Computed values

compound; symmetry; system; functional; remark; max. stable charge state q [e]; lowest stable charge state q [e]
zinc-blende GaSb; F-43m; K_i defect; r2SCAN+rVV10 with HSE06 band edges; a lower state may be missing; 1; 0.00